r2SCAN+rVV10 with HSE06 band edges gives TiN(001) on Al2O3(01−12) (corundum structure) an n-type barrier height of 3.43 eV.
r2SCAN+rVV10 with HSE06 band edges gives fcc Pb(110) deposited on cubic CoCr2O4(110) (remark: this method failed a lab check: a barrier's change between two metals on one substrate) an n-type barrier height of 1.84 eV and a p-type barrier height of 2.02 eV.
r2SCAN+rVV10 with HSE06 band edges predicts that Fm-3m ZrN(100) on P21/m Zn3Mo2O9(10-2) (remark: this method failed a lab check: a barrier's change between two metals on one substrate) has an n-type barrier height of 1.01 eV and a p-type barrier height of 3.39 eV.
r2SCAN+rVV10 with HSE06 band edges predicts that monolayer ZrSe3 on Bi(01-12) (remark: the sheet didn't stay whole; this method failed a lab check: a barrier's change between two contacts, against spectra) has an n-type barrier height of 0.751 eV and a p-type barrier height of 0.473 eV.
r2SCAN+rVV10 with HSE06 band edges gives orthorhombic VB(010) deposited on orthorhombic KAuO2(010) (remark: this method failed a lab check: a barrier's change between two metals on one substrate) an n-type barrier height of 0.477 eV and a p-type barrier height of 2.42 eV.
r2SCAN+rVV10 with HSE06 band edges gives Ru(0001) on Bi2O3(−101) (bismite type) an n-type barrier height of 1.27 eV.
r2SCAN+rVV10 with HSE06 band edges predicts that Pt(111) on BiOCl(001) (matlockite structure) has an n-type barrier height of 0.581 eV.
r2SCAN+rVV10 with HSE06 band edges predicts that Ir(111) on Sn-terminated SrSnO3(010) (orthorhombic perovskite type) has an n-type barrier height of 1.41 eV.
r2SCAN+rVV10 with HSE06 band edges predicts that P6/mmm YSi2(10-10) on Ia-3 Mg3P2(110), fit 2 (remark: this method failed a lab check: a barrier's change between two metals on one substrate) has an n-type barrier height of 0.300 eV and a p-type barrier height of 1.93 eV.
r2SCAN+rVV10 with HSE06 band edges predicts that P6/mmm SrPd5(10-10) on R-3m KHoS2(10-14) (remark: this method failed a lab check: a barrier's change between two metals on one substrate; 4f levels left out) has an n-type barrier height of 1.59 eV and a p-type barrier height of 1.59 eV.
r2SCAN+rVV10 with HSE06 band edges predicts that the ZrSiSe–single-layer WS2 interface (remark: this method failed a lab check: a barrier's change between two contacts, against spectra) has an n-type barrier height of 1.14 eV and a p-type barrier height of 0.925 eV.
r2SCAN+rVV10 with HSE06 band edges gives Pm-3m TbMg(100) on Pnma GeSe(001), fit 4 (remark: this method failed a lab check: a barrier's change between two metals on one substrate; 4f levels left out) an n-type barrier height of 0.773 eV and a p-type barrier height of 0.559 eV.
r2SCAN with hybrid band edges predicts that the 4H-SiC–a-P0.7Si0.3O2.35 interface (remark: a learned potential made the glass; this method failed a lab check: barrier for electrons) has a conduction band offset (CBO, P0.7Si0.3O2.35 minus 4H-SiC) of 4.76 eV.
r2SCAN with HSE06 band edges gives MoSi2 deposited on AlGaAs2(001) (remark: this method failed a lab check: a barrier's change between two contacts on one III–V crystal; this method failed a lab check: a barrier's change between two nitrides or other such compounds on Si or Ge) an n-type barrier height of 0.984 eV and a p-type barrier height of 0.755 eV.
r2SCAN+rVV10 with HSE06 band edges predicts that W(110) on CaTiO3(001) (orthorhombic perovskite structure) has an n-type barrier height of 0.0735 eV.
r2SCAN+rVV10 with HSE06 band edges gives δ-Ni2Si(001) deposited on monoclinic Ga4GeO8(001) (remark: this method failed a lab check: a barrier's change between two metals on one substrate) an n-type barrier height of 0.932 eV and a p-type barrier height of 3.32 eV.
r2SCAN+rVV10 with HSE06 band edges predicts that hexagonal C(0001) deposited on orthorhombic Ag3PS4(010) (remark: this method failed a lab check: a barrier's change between two metals on one substrate) has an n-type barrier height of 0.878 eV and a p-type barrier height of 1.42 eV.
r2SCAN+rVV10 with HSE06 band edges predicts that Ta(110) on Li-terminated LiAlO2(101) (γ-LiAlO2 type) has an n-type barrier height of 1.59 eV.
r2SCAN+rVV10 with HSE06 band edges predicts that K(110) on HfO2(−111) (baddeleyite structure) has an n-type barrier height of 0.675 eV.
r2SCAN+rVV10 with HSE06 band edges gives bcc Nb(110) deposited on orthorhombic BaSi2O5(100) (remark: this method failed a lab check: a barrier's change between two metals on one substrate) an n-type barrier height of 1.29 eV and a p-type barrier height of 5.39 eV.
r2SCAN+rVV10 with HSE06 band edges predicts that cubic HoTe(100) deposited on rhombohedral CuAlO2(11-20) (remark: this method failed a lab check: a barrier's change between two metals on one substrate; 4f levels left out) has an n-type barrier height of 0.899 eV and a p-type barrier height of 2.60 eV.
r2SCAN+rVV10 with HSE06 band edges predicts that P63/mmc Hf(10-11) on F-43m ZnSe(110) (remark: this method failed a lab check: a barrier's change between two metals on one substrate) has an n-type barrier height of 0.227 eV and a p-type barrier height of 2.11 eV.
r2SCAN+rVV10 with HSE06 band edges gives CaCu5-type ThIr5(10-10) deposited on orthorhombic SrBi2Ta2O9(110) (remark: this method failed a lab check: a barrier's change between two metals on one substrate) an n-type barrier height of 0.277 eV and a p-type barrier height of 3.46 eV.
r2SCAN+rVV10 with HSE06 band edges predicts that the Sc(0001)–single-layer WSi2N4 interface (remark: this method failed a lab check: a barrier's change between two contacts, against spectra) has an n-type barrier height of 0.00837 eV and a p-type barrier height of 2.69 eV.